Computed values

Crystal	Symmetry	Case	Theory	Remark	Result
a-GaZnO (Ga:Zn = 2:1)	-	O atom (bonded to 2 Ga and 2 Zn; 2.98 Å from the defect) at an O vacancy holding one H (charge -1; as H on metal; the missing O was bonded to 2 Ga and 1 Zn; nearest metals Ga at 1.3 Å, Ga at 2.0 Å, Zn at 2.1 Å, Ga at 3.1 Å and Ga at 3.3 Å)	DFT-r2SCAN	such values missed their lab check; a learned potential made the glass; metals trap two of the electrons, and in HSE06 such forms are almost never as stable as charge +1	quadrupole coupling C_Q of ¹⁷O -2.62 MHz; field-gradient asymmetry η 0.57
aqueous-phase ligand exchange [Ni(C<sub>2</sub>H<sub>3</sub>O<sub>2</sub>)(H<sub>2</sub>O)<sub>5</sub>]⁺ + C<sub>2</sub>H<sub>3</sub>O<sub>2</sub>⁻ → [Ni(C<sub>2</sub>H<sub>3</sub>O<sub>2</sub>)<sub>2</sub>(H<sub>2</sub>O)<sub>3</sub>] + 2 H<sub>2</sub>O	-	ligand, in any protonation state: acetate	r2SCAN-D4/SMD//B3LYP-D4 with no outer waters	the same calculation in ωB97M-V/SMD missed its lab check; the method's mean absolute error on like measurements is 8.8 log units	log10 of the binding constant at 25 °C 6.5
the gas-phase dissociative ionization e⁻ + SiFClBr → SiFBr⁺ + Cl + 2 e⁻	-	-	PBE0-D3(BJ)//ωB97X-D3(BJ)	not checked against measurements	thermochemical threshold energy at 0 K 12.65 eV
Nb<sub>3</sub>Al (triniobium aluminide)	Pm-3n	O<sub>i</sub>	PBEsol + defect scattering theory	not checked against measurements; the lattice has imaginary phonons in one or more functionals; may not be converged with the cell's size; may depend on the cell's size	residual resistivity in the dilute limit 53.0 μΩ cm per at.%
Si–O bond cleavage in Si(OH)<sub>3</sub>-OSi(OH)<sub>3</sub> (a cluster model of SiO<sub>2</sub>) by HF<sub>2</sub>⁻ in aqueous solution	-	2 further explicit waters, etchant at 1 mol/L, associative path	PBE0-D3(BJ)/SMD//B3LYP-D4	this method missed its lab check	Gibbs energy of the reactant complex relative to the separated reactants (25 °C) -15.1 kJ/mol; Gibbs energy of the first transition state relative to the separated reactants (Si-F forms, 25 °C) 35.4 kJ/mol; Gibbs energy of the intermediate relative to the separated reactants (adduct, 25 °C) 17.5 kJ/mol; Gibbs energy of the second transition state relative to the separated reactants (Si-O breaks and H transfer, 25 °C) 28.3 kJ/mol; Gibbs energy of the product complex relative to the separated reactants (25 °C) -7.4 kJ/mol
F on O's site in amorphous In-Ga-Zn oxide (In:Ga:Zn = 2:1:1)	-	at an O site originally bonded to In at 2.02 Å, In at 2.06 Å, In at 2.12 Å	DFT-HSE06	a learned potential made the glass; not checked against measurements; one site in one model; the ion has left its site, so it's more like an interstitial near a neutral vacancy	transition level below conduction band (+1/-1) -0.65 eV
(0001) surface of β-Si<sub>3</sub>N<sub>4</sub> covered by 6.0 NH<sub>2</sub> and 6.0 NH per nm²	-	reaction N-H* + N-SiH(NMe2)2* → (N)2SiH(NMe2)* + HNMe2 (later ligand exchange; following N-H* + SiH(NMe2)3 → N-SiH(NMe2)2* + HNMe2; the grafted Si is bonded to one NH of the surface), 1.50 nm² cell	ωB97M-V//r2SCAN+rVV10	not checked against measurements; may be largely strain	reaction energy (to the separated products) 1.39 eV; reaction energy (to the adsorbed products, before desorption) 1.10 eV; desorption energy of the gaseous product 0.29 eV
dried a-SiO<sub>2</sub> with strained, exposed Si and 1.4 × 10¹⁴ free OH groups per cm²	-	band of the umbrella of CH3 bonded to Si (3 modes per cell) at the reacting site after the step O-H* + SiMe3(NMe2) → O-SiMe3* + HNMe2, 1.5 nm² cell	r2SCAN+rVV10	not checked against measurements; one small patch, and a learned potential made the glass; the product may have lower forms	infrared intensity (per cell, field normal to the surface) 33 km/mol
reaction AlH(CH<sub>3</sub>)<sub>2</sub>(g) + SiH<sub>4</sub>(g) → Al(SiH<sub>3</sub>)(CH<sub>3</sub>)<sub>2</sub>(g) + H<sub>2</sub>(g)	-	-	ωB97M-V//ωB97X-D3(BJ)	not checked against measurements	activation enthalpy at 298 K (from separated reactants, singlet path) 108.2 kJ/mol
bare, unpassivated amorphous InGaZnO<sub>4</sub>	-	surface Zn atom (bonded to 2 O, and to C of the adsorbate; 2.9 Å below the adsorbate-free surface's top heavy atom) beside intact adsorbed hexafluorobutadiene, coverage 0.86 per nm²	r2SCAN ΔSCF on r2SCAN+rVV10 geometries	its lab check passed, but had no case like this; one small patch, and a learned potential made the glass; a bond of the surface opens	core-level Zn 2p3/2 binding-energy shift (relative to the substrate's own line) 0.47 eV; initial-state part of the Zn 2p3/2 shift (relative to the substrate's own line) 0.82 eV; final-state (screening) part of the Zn 2p3/2 shift (relative to the substrate's own line) -0.35 eV
CCC(ads) → C2(ads) + C(ads) on Si-terminated TaSi<sub>2</sub>(10-12)	-	-	rev-vdW-DF2	this method missed its lab check; the surface itself rearranges	activation barrier from the adsorbed reactant 1.90 eV
clean Co(0001)	-	reaction Ru(EtCp)2 → Ru(EtCp)* + EtCp* (Ru(EtCp)2 = bis(ethylcyclopentadienyl)ruthenium) at a full inhibitor layer of 3-hexyne (bound by hexyne → C6H9* + ½ H2; 3.4 per nm²), 1.47 nm² cell, gas at 10 Pa	transition-state theory on rev-vdW-DF2//r2SCAN+rVV10	not checked against measurements; a surface atom is drawn up, over an unknown barrier; from a constrained structure, not a true saddle; the final products' energy is unknown; with estimated vibrations	log10 of the net rate per site in s⁻¹, ignoring competing reactions (150 °C) -65.4; log10 of the net rate per site in s⁻¹, ignoring competing reactions (250 °C) -53.1; log10 of the net rate per site in s⁻¹, ignoring competing reactions (350 °C) -44.8
gas-phase reaction GaMe3(CO) → GaMe3 + CO	-	-	ωB97M(2)//PBE0-D3(BJ)	this method missed its lab check	bond dissociation enthalpy at 298 K 16.5 kJ/mol
clean α-Al<sub>2</sub>O<sub>3</sub>(0001) surface	-	I atom (bonded to Al of the surface) of reacted HI (split into I (on Al) and H (on O)), coverage 0.73 per nm²	r2SCAN ΔSCF on r2SCAN+rVV10 geometries	not checked against measurements; other products may be lower	core-level I 3d5/2 binding-energy shift (relative to I bonded to H in gaseous HI) -3.23 eV; initial-state part of the I 3d5/2 shift (relative to I bonded to H in gaseous HI) -1.74 eV; final-state (screening) part of the I 3d5/2 shift (relative to I bonded to H in gaseous HI) -1.49 eV
gas-phase dissociation CuF(vtms)⁺ (rearranged) → CuF + SiMe3(vinyl)⁺	-	vtms: vinyltrimethylsilane	ωB97M-V//ωB97X-D3(BJ)	not checked against measurements; the double hybrid and the other functionals disagree	dissociation energy at 0 K 2.30 eV
layered hexagonal (held flat) Al<sub>0.75</sub>Sc<sub>0.25</sub>N with O on 6.25% of anion sites and compensating vacancies on 2.08% of cation sites	-	stress-free, one quasi-random Al35Sc12N45O3 cell	DFT-PBEsol	not checked against measurements	lattice constant a 3.403 Å; lattice constant c 4.231 Å
pre-reaction complex of the gas-phase oxidative addition CuCl + CH<sub>3</sub>CH<sub>2</sub>I → Cu(C<sub>2</sub>H<sub>5</sub>)ClI	-	singlet	r2SCAN-D4//ωB97X-D3(BJ)	not checked against measurements	enthalpy at 298 K relative to the separated reactants -141.0 kJ/mol
gaseous AlMeEt	-	name: ethyl(methyl)aluminium	B2GP-PLYP-D3(BJ)//ωB97X-D3(BJ)	-	adiabatic ionization energy 6.05 eV
O vacancy with added H near the amorphous Al<sub>2</sub>O<sub>3</sub>/amorphous InGa<sub>3</sub>Zn<sub>2</sub>O<sub>8</sub> interface	-	0.8 Å into the amorphous InGa3Zn2O8 from interface 2	DFT-HSE06	one site in one model; the passivant doesn't stay bonded at the defect; this method missed its lab check	isotropic Ga-69 hyperfine coupling of the atom with the most spin (charge state +2) 981.9 MHz
AlN (aluminum nitride)	P6<sub>3</sub>mc	wurtzite structure, under a constant hydrostatic tension of 2 GPa, in tension along [2-1-10], other stresses relaxed, stress and strain counted from the hydrostatic state	DFT-r2SCAN	-	transverse strain (along [0001], at 1% tensile strain) -0.2 %; transverse strain (along [0001], at 2.5% tensile strain) -0.5 %; transverse strain (along [0001], at 5% tensile strain) -1.0 %; transverse strain (along [0001], at 7.5% tensile strain) -1.6 %; transverse strain (along [0001], at 10% tensile strain) -2.3 %; transverse strain (along [0001], at 12.5% tensile strain) -3.1 %
H<sub>3</sub>O⁺-assisted cleavage of the Si-Si bond in the silicon model cluster Si(OH)<sub>3</sub>-SiH<sub>3</sub> by HF in water	-	3 further explicit waters, etchant at 1 mol/L, its parts already together, associative path	ωB97M-V/SMD//B3LYP-D4	this method missed its lab check	Gibbs energy of the reactant complex relative to the separated reactants (25 °C) 26.4 kJ/mol; Gibbs energy of the first transition state relative to the separated reactants (Si-F forms and H transfer, 25 °C) 58.2 kJ/mol; Gibbs energy of the intermediate relative to the separated reactants (adduct, 25 °C) 55.1 kJ/mol; Gibbs energy of the second transition state relative to the separated reactants (Si-Si breaks and 2 H transfers, 25 °C) 94.3 kJ/mol; Gibbs energy of the product complex relative to the separated reactants (25 °C) -113.3 kJ/mol
(0001)-oriented wurtzite Al<sub>0.75</sub>Sc<sub>0.25</sub>N between short-circuited tantalum-terminated TaN(111) electrodes	-	8 cation planes thick, ordered alloy with zigzag chains of the rarer cation, rock-salt TaN strained to fit the film, abrupt single-domain model	r2SCAN+rVV10	not checked against measurements; an electrode reconstructed	out-of-plane polarization in the film's middle as a share of the bulk's 100 %
2×1-reconstructed Si(100) slab with both atoms of every dimer singly Cl-terminated	-	C atom (in C4H12HfO4; bonded to 3 H and O; one of 4 alike) of reacted Hf(OMe)4 (turned into C4H12Cl2HfO4 (with Cl2 from the slab, on Si)), coverage 0.85 per nm²	HSE06 ΔSCF on r2SCAN+rVV10 geometries	its lab check passed, but had no case like this; other products may be lower	core-level C 1s binding energy (from the vacuum level of the adsorbate-free surface, calibrated to one measured line) 291.75 eV
Ni(CH<sub>2</sub>CHCH<sub>2</sub>)<sub>2</sub> on the mixed nickel/silicon-terminated NiSi (111) surface	-	-	RPBE//rev-vdW-DF2	the same calculation in rev-vdW-DF2 missed its lab check on binding energies	harmonic free energy of adsorption at 10 Pa (200 °C) -0.36 eV; harmonic free energy of adsorption at 10 Pa (300 °C) -0.07 eV; harmonic free energy of adsorption at 10 Pa (400 °C) 0.21 eV